First-principles data

crystal & space group & case & method & remark & result \\
\hline
ordered ZnSe0.6S0.2Te0.2 & Cm, #8 & biaxially strained by +2% in the (001) plane & PBEsol & doubtful & mean electronic dielectric constant ε_∞ 7.652; directionally averaged long-wavelength refractive index 2.766 \\
ordered FrAuSe0.75S0.25 & Imm2, #44 & under an applied pressure of 4.5 GPa & r2SCAN & - & mean electronic dielectric constant ε_∞ 5.131; directionally averaged long-wavelength refractive index 2.265 \\
magnesium hafnate & R-3, #148 & - & LDA & - & mean electronic dielectric constant ε_∞ 3.960; directionally averaged long-wavelength refractive index 1.990; extraordinary minus ordinary refractive index -0.151 \\
PbGe2Te3 & Cm, #8 & biaxially strained by -1% in the (001) plane & PBEsol & doubtful & mean electronic dielectric constant ε_∞ 44.67; directionally averaged long-wavelength refractive index 6.683 \\
lithium thioantimonate & P-43m, #215 & biaxially strained by +0.5% in the (001) plane & PBEsol & doubtful & mean electronic dielectric constant ε_∞ 4.708; directionally averaged long-wavelength refractive index 2.170 \\
BaPbZr2O6 & Imm2, #44 & - & r2SCAN & - & mean electronic dielectric constant ε_∞ 4.978; directionally averaged long-wavelength refractive index 2.231 \\
Be6TeO5 & P31m & - & PBEsol & - & mean electronic dielectric constant ε_∞ 4.590; directionally averaged long-wavelength refractive index 2.143; extraordinary minus ordinary refractive index 0.009 \\
ordered Mg0.4Cd0.4Hg0.2Te & Imm2, #44 & - & PBEsol & doubtful & mean electronic dielectric constant ε_∞ 8.111; directionally averaged long-wavelength refractive index 2.848 \\